{"compound": "orthorhombic Cu₂Pt₅Si", "space_group": "Pbam", "method": "r²SCAN", "plasma frequency [eV]": 3.90, "rms Fermi velocity [×10⁵ m/s]": 3.85, "resistivity times mean free path [×10⁻¹⁶ Ω m²]": 14.2, "lowest plasma frequency [eV]": 3.59, "highest plasma frequency [eV]": 4.18, "resistivity times mean free path along best axis [×10⁻¹⁶ Ω m²]": 13.3}
{"compound": "tetragonal MnPd₇Sb₂Te₂", "space_group": "I4/mmm", "method": "r²SCAN", "magnetisation [T]": 0.21, "spin polarisation at Fermi level [%]": 16}
{"compound": "BaSr2SnO5", "space_group": "Immm", "method": "r2SCAN shifted to the HSE06 gap", "refractive index at long wavelengths": 1.88, "electronic permittivity": 3.54, "refractive index at 589 nm": 1.91, "birefringence at long wavelengths": 0.016, "birefringence at 589 nm": 0.017, "Abbe number": 38}
{"compound": "CaLaB12", "space_group": "Fm-3m", "method": "r²SCAN", "elastic constant (C11) [GPa]": 472, "elastic constant (C12) [GPa]": 17.4, "elastic constant (C44) [GPa]": 72.9}
{"compound": "triclinic lithium lanthanum tungstate (LiLaW₂O₈)", "space_group": "P1̄", "method": "r²SCAN", "electron density of states mass [m_e]": 9.0, "effective density of conduction states at 300 K [per cm³]": 6.8e+20, "distance to the next conduction band [eV]": 0.25, "hole mass [m_e]": 7.0, "hole density of states mass [m_e]": 7.8, "effective density of valence states at 300 K [per cm³]": 5.5e+20}
{"compound": "tetragonal IrTi₄Zn", "space_group": "P4/mmm", "method": "r²SCAN", "electrons per atom (filled shells, Ti 3d)": 3.0, "band centre from the Fermi level (filled shells, Ti 3d) [eV]": -1.53, "electrons per atom (filled shells, Ir 5d)": 8.0, "band centre from the Fermi level (filled shells, Ir 5d) [eV]": -3.72, "electrons per atom (filled shells, Zn 3d)": 9.9, "band centre from the Fermi level (filled shells, Zn 3d) [eV]": -7.23}
{"compound": "tetragonal AuIn₃Sc₄", "space_group": "P4/mmm", "method": "r²SCAN", "plasma frequency [eV]": 3.78, "rms Fermi velocity [×10⁵ m/s]": 4.44, "resistivity times mean free path [×10⁻¹⁶ Ω m²]": 17.2, "lowest plasma frequency [eV]": 3.57, "highest plasma frequency [eV]": 4.18, "resistivity times mean free path along best axis [×10⁻¹⁶ Ω m²]": 14.2}
{"compound": "trigonal Br₆NaPuY", "space_group": "P3̄1c", "method": "r2SCAN+rVV10", "mean electron mass [electron masses]": 1.20}
{"compound": "hexagonal GeLa₂", "space_group": "P6̄2m", "method": "r²SCAN", "Curie temperature [K]": 548, "mean field temperature [K]": 1040, "Curie Weiss temperature [K]": 997, "magnon bandwidth [meV]": 1120}
{"compound": "orthorhombic Cs₄Hg₂PbSn", "space_group": "Amm2", "method": "r²SCAN", "electron density of states mass [m_e]": 0.84, "effective density of conduction states at 300 K [per cm³]": 1.9e+19, "distance to the next conduction band [eV]": 0.29, "hole mass [m_e]": 1.2, "hole density of states mass [m_e]": 1.3, "effective density of valence states at 300 K [per cm³]": 3.7e+19}
{"compound": "monoclinic Mg₂NiZn₂", "space_group": "C2/c", "method": "r²SCAN", "shear modulus [GPa]": 29.1, "Young's modulus [GPa]": 77.1, "Poisson ratio": 0.32, "density [g/cm³]": 5.01, "hydrostatic bulk modulus [GPa]": 72.1, "universal anisotropy index": 1.3}
{"compound": "tetragonal Mg₉Pd₂Sr", "space_group": "I4₁/amd", "method": "r²SCAN", "unscreened plasma energy of free electrons [eV]": 3.96, "least unscreened plasma energy over polarisations [eV]": 3.61, "lowest plasmon [eV]": 10.45, "plasmonic quality −ε1/ε2 at 633 nm": 1.5, "sunlight absorbed by an opaque piece [%]": 22, "daylight through a 10 nm film [%]": 35}
{"compound": "rhombohedral CrF₆Ni", "space_group": "R3̄", "method": "r2SCAN+U", "bulk modulus [GPa]": 37}
{"compound": "tetragonal AgAu₃Sn₄Sr₂", "space_group": "P4̄m2", "method": "r²SCAN", "states at the Fermi level [per eV per atom]": 0.35}
{"compound": "Na2ZnO2", "space_group": "P21/c", "method": "r2SCAN shifted to the HSE06 gap", "refractive index at 589 nm (at 26° from c)": 1.78, "refractive index at 589 nm (along b)": 1.80, "refractive index at 589 nm (at 31° from a)": 1.83}
{"compound": "tetragonal Ba₃O₆Sc₂", "space_group": "I4/mmm", "method": "r²SCAN", "bulk modulus [GPa]": 102}